Calculated properties

Within SevenNet-l3i5 (machine-learned potential), BaSrCu4O4 [I-4m2] is found to have an isotropic shear modulus μ (Hill approximation) of 23.18 GPa, an aggregate Young's modulus Y (VRH) of 62.59 GPa, a highest zone-center phonon frequency of the computed cell of 565.1 cm⁻¹, a ΔH_mix relative to SrCu2O2 (I41/amd) and BaCu2O2 (I41/amd) of 8.752 meV per atom, a Poisson's ratio (Hill) of 0.350 and an aggregate compressional wave velocity VP of 4.235 km s⁻¹.

Ba4ZrTiSn2O12 [I4/mmm] was studied in rigid-ion Morse (force field), where its isotropic shear modulus μ (Hill approximation) equals 91.86 GPa, its aggregate Young's modulus Y (VRH) equals 231.6 GPa, its highest zone-center phonon frequency of the computed cell equals 825.8 cm⁻¹ and its ΔH_mix relative to Ba2TiSnO6 (P4/mmm) and Ba2ZrSnO6 (P4/mmm) equals -4.483 meV per atom.

Within Stillinger-Weber (force field), Cd3Hg2S4Se [R3m] is found to have an isotropic shear modulus μ (Hill approximation) of 31.91 GPa, an aggregate Young's modulus Y (VRH) of 81.67 GPa, an elastic modulus C11 of 108.0 GPa, an elastic modulus C12 of 40.53 GPa, an elastic modulus C13 of 37.02 GPa and an elastic modulus C33 of 110.8 GPa.

Within PET-OMat-S (machine-learned potential), Zr2HfTiGe4Si4 [C2] is found to have an isotropic shear modulus μ (Hill approximation) of 81.93 GPa, an aggregate Young's modulus Y (VRH) of 199.5 GPa, a highest zone-center phonon frequency of the computed cell of 338.1 cm⁻¹, a ΔH_mix relative to ZrTiGe2Si2 (C2) and ZrHfGe2Si2 (C2) of 0.254 meV per atom, a Poisson's ratio (Hill) of 0.218 and an aggregate compressional wave velocity VP of 5.845 km s⁻¹.

Within MACE-MPA-0 (machine-learned potential), K3TaSb2O9 [Cmmm] is found to have an isotropic shear modulus μ (Hill approximation) of 104.8 GPa, an aggregate Young's modulus Y (VRH) of 254.5 GPa and a highest zone-center phonon frequency of the computed cell of 791.5 cm⁻¹.

Within PET-MAD-S 1.6 (machine-learned potential), Hg5Se2Te3 [R3m] is found to have an isotropic shear modulus μ (Hill approximation) of 10.94 GPa, an aggregate Young's modulus Y (VRH) of 30.11 GPa, an elastic modulus C11 of 60.18 GPa, an elastic modulus C12 of 31.63 GPa, an elastic modulus C13 of 29.16 GPa and an elastic modulus C33 of 65.13 GPa.

diamond-cubic Ge was studied in MACE-MPA-0 (machine-learned potential), where its isotropic shear modulus μ (Hill approximation) equals 42.39 GPa, its aggregate Young's modulus Y (VRH) equals 106.6 GPa, its elastic modulus C11 equals 112.2 GPa, its elastic modulus C12 equals 53.99 GPa, its elastic modulus C44 equals 54.54 GPa and its Poisson's ratio (Hill) equals 0.258. Experiment gives Ge (Fd-3m) a shear modulus of 54.8 GPa, a Young's modulus of 128 GPa, a C11 of 128.53 GPa (single crystal, 293 K, high purity), a C12 of 48 GPa (diamond), a C44 of 67 GPa (single crystal, 293 K, ultrasonic) and a Poisson's ratio of 0.26 (296 K).

Within GFN1-xTB (tight binding), GaAl5As5P [Pmm2] is found to have an isotropic shear modulus μ (Hill approximation) of 30.13 GPa, an aggregate Young's modulus Y (VRH) of 78.49 GPa, a highest zone-center phonon frequency of the computed cell of 413.8 cm⁻¹, a ΔH_mix relative to GaAl5As6 (Pmm2) and GaAl5P6 (Pmm2) of -11.68 meV per atom, a Poisson's ratio (Hill) of 0.302 and an empirical-model Hv of 4.550 GPa.

Within PBE, SnHf2SiO8 [P2] is found to have an isotropic shear modulus μ (Hill approximation) of 84.78 GPa, an aggregate Young's modulus Y (VRH) of 222.3 GPa, a highest zone-center phonon frequency of the computed cell of 766.5 cm⁻¹, a Poisson's ratio (Hill) of 0.311, an aggregate compressional wave velocity VP of 6.274 km s⁻¹ and a polycrystalline transverse sound velocity of 3.286 km s⁻¹.

Within PET-OMat-S (machine-learned potential), KMnFeAs2 [Cmme] is found to have an isotropic shear modulus μ (Hill approximation) of 18.81 GPa and an aggregate Young's modulus Y (VRH) of 45.53 GPa.

In4P2AsSb [R3m] was studied in SevenNet-0 (machine-learned potential), where its isotropic shear modulus μ (Hill approximation) equals 15.57 GPa, its aggregate Young's modulus Y (VRH) equals 41.61 GPa, its elastic modulus C11 equals 63.64 GPa, its elastic modulus C12 equals 30.56 GPa, its elastic modulus C13 equals 29.99 GPa and its elastic modulus C33 equals 72.17 GPa.

BaPd2PAs [P4/mmm] was studied in PBEsol, where its isotropic shear modulus μ (Hill approximation) equals 27.74 GPa, its aggregate Young's modulus Y (VRH) equals 73.17 GPa, its elastic modulus C11 equals 151.1 GPa, its elastic modulus C12 equals 31.76 GPa, its elastic modulus C13 equals 46.38 GPa and its elastic modulus C33 equals 77.76 GPa.

Ta3NbP4 [C2] was studied in PET-OMat-S (machine-learned potential), where its isotropic shear modulus μ (Hill approximation) equals 113.0 GPa, its aggregate Young's modulus Y (VRH) equals 285.7 GPa, its highest zone-center phonon frequency of the computed cell equals 398.2 cm⁻¹, its ΔH_mix relative to NbP (I41md) and TaP (I41md) equals -0.051 meV per atom, its Poisson's ratio (Hill) equals 0.265 and its aggregate compressional wave velocity VP equals 5.982 km s⁻¹.

Nb2VB3 [I4/mmm] was studied in PET-OMat-S (machine-learned potential), where its isotropic shear modulus μ (Hill approximation) equals 127.0 GPa, its aggregate Young's modulus Y (VRH) equals 322.0 GPa and its highest zone-center phonon frequency of the computed cell equals 681.2 cm⁻¹.

Within SevenNet-0 (machine-learned potential), Zn3CdSe4O12 [P-1] is found to have an isotropic shear modulus μ (Hill approximation) of 24.83 GPa, an aggregate Young's modulus Y (VRH) of 66.62 GPa, a highest zone-center phonon frequency of the computed cell of 725.4 cm⁻¹, a ΔH_mix relative to CdSeO3 (Pnma) and ZnSeO3 (Pnma) of 3.131 meV per atom, a Poisson's ratio (Hill) of 0.342 and an aggregate compressional wave velocity VP of 4.386 km s⁻¹.

monoclinic Ga2S3 [Cc] was studied in PBE+D3(BJ), where its isotropic shear modulus μ (Hill approximation) equals 26.14 GPa, its aggregate Young's modulus Y (VRH) equals 64.65 GPa, its Poisson's ratio (Hill) equals 0.236, its aggregate compressional wave velocity VP equals 4.539 km s⁻¹, its polycrystalline transverse sound velocity equals 2.667 km s⁻¹ and its elastic Debye temperature θD equals 317.6 K.

Within PET-OMat-S (machine-learned potential), Cd2Zn3S3Se2 [R3m] is found to have an isotropic shear modulus μ (Hill approximation) of 22.96 GPa, an aggregate Young's modulus Y (VRH) of 60.51 GPa, an elastic modulus C11 of 84.66 GPa, an elastic modulus C12 of 40.73 GPa, an elastic modulus C13 of 34.90 GPa and an elastic modulus C33 of 108.9 GPa.

Within PET-MAD-S 1.6 (machine-learned potential), Al10Sb5PAs4 [P1] is found to have an isotropic shear modulus μ (Hill approximation) of 33.81 GPa, an aggregate Young's modulus Y (VRH) of 85.13 GPa, a highest zone-center phonon frequency of the computed cell of 384.1 cm⁻¹ and a ΔH_mix relative to Al5P3As2 (Imm2) and Al5Sb3As2 (Imm2) of 14.18 meV per atom.

Within SevenNet-l3i5 (machine-learned potential), Pd2GeSi [Pmn2_1] is found to have an isotropic shear modulus μ (Hill approximation) of 29.83 GPa and an aggregate Young's modulus Y (VRH) of 83.41 GPa.

LaYScAlO6 [R3] was studied in PBE, where its isotropic shear modulus μ (Hill approximation) equals 82.98 GPa, its aggregate Young's modulus Y (VRH) equals 210.9 GPa, its highest zone-center phonon frequency of the computed cell equals 685.4 cm⁻¹, its Poisson's ratio (Hill) equals 0.271, its aggregate compressional wave velocity VP equals 6.957 km s⁻¹ and its polycrystalline transverse sound velocity equals 3.899 km s⁻¹.

Within SevenNet-0 (machine-learned potential), Hg2Zn3SeTe4 [Imm2] is found to have an isotropic shear modulus μ (Hill approximation) of 12.29 GPa and an aggregate Young's modulus Y (VRH) of 33.48 GPa.

Bi2SeSI2 [Pmc21] was studied in PET-MAD-S 1.6 (machine-learned potential), where its isotropic shear modulus μ (Hill approximation) equals 6.28 GPa, its aggregate Young's modulus Y (VRH) equals 16.15 GPa, its highest zone-center phonon frequency of the computed cell equals 283.5 cm⁻¹, its Poisson's ratio (Hill) equals 0.286, its aggregate compressional wave velocity VP equals 1.810 km s⁻¹ and its polycrystalline transverse sound velocity equals 0.991 km s⁻¹.

Within SevenNet-0 (machine-learned potential), Zn5SeTe4 [R3m] is found to have an isotropic shear modulus μ (Hill approximation) of 16.49 GPa, an aggregate Young's modulus Y (VRH) of 44.07 GPa, an elastic modulus C11 of 70.03 GPa, an elastic modulus C12 of 33.57 GPa, an elastic modulus C13 of 29.77 GPa and an elastic modulus C33 of 76.74 GPa.

Within r2SCAN, Mg4AsCl5 [P-62m] is found to have an isotropic shear modulus μ (Hill approximation) of 11.30 GPa, an aggregate Young's modulus Y (VRH) of 30.76 GPa, an elastic modulus C11 of 49.22 GPa, an elastic modulus C12 of 40.84 GPa, an elastic modulus C13 of 15.60 GPa and an elastic modulus C33 of 90.78 GPa.